Within r2SCAN, beryllium substituting for boron paired with carbon substituting for nitrogen in h-BN is found to have a binding energy E_b (Be_B× + C_N• -> (Be_B-C_N)•, energy released on pairing) of 0.33 eV, a binding energy E_b (Be_B× + C_N× -> (Be_B-C_N)×, energy released on pairing) of 0.20 eV, a binding energy E_b (Be_B′ + C_N× -> (Be_B-C_N)′, energy released on pairing) of -0.76 eV and a binding energy E_b (Be_B′ + C_N′ -> (Be_B-C_N)′′, energy released on pairing) of -1.86 eV.

Within r2SCAN, a (110)-oriented surface of CaNb2O4 [Pbcm, #57] (top layer 2 Nb, then 4 O and Ca, from the bulk band edges) is found to have an EA of 2.14 eV.